First-principles data

[RPBE-D3//r2SCAN+rVV10] O2 adsorption on fluorinated bixbyite In2O3(111), F coverage 10.1 nm⁻², adsorbed as the whole molecule, 0.56 per square nanometre (remark: not checked against measurements; one of several forms of this termination): adsorption energy (negative if bound) = -0.09 eV